Calculated properties

- Pt5Mo3 (P4/mmm, No. 123): SevenNet-0 (machine-learned potential) formation energy -0.4 eV/atom
- Ba3GeBr2 (Immm, No. 71): PBEsol formation energy -1.5 eV/atom
- NiFe2 (Immm, No. 71): AM05 (remark: doubtful: it includes the strain energy of another functional's geometry) formation energy 0.0 eV/atom
- Li2MgGeSe4 (I-42m, No. 121): rSCAN (remark: doubtful: it includes the strain energy of another functional's geometry) formation energy -1.0 eV/atom
- Al2GaInAu4S8 (Amm2, No. 38): PBEsol formation energy -0.4 eV/atom
- Cu7AgO4 (C2/m, No. 12): rSCAN (remark: doubtful: it includes the strain energy of another functional's geometry) formation energy -0.5 eV/atom
- SnGe4Se4Te (R3m): r²SCAN+rVV10 formation energy -0.2 eV/atom
- Y2HfTiZn12 (P-6m2): r2SCAN formation energy -0.2 eV/atom
- AlMoNb2 (P42/mmc, No. 131): MS1 formation energy -0.1 eV/atom
- MoCr4In (F-43m): r2SCAN formation energy 0.3 eV/atom
- Zn6AuRuSr2 (C2/m, No. 12): BEEF-vdW (remark: doubtful: it includes the strain energy of another functional's geometry) formation energy -0.2 eV/atom
- Al4CdSb4Se (R3m, No. 160): LDA (remark: doubtful: it includes the strain energy of another functional's geometry) formation energy -0.2 eV/atom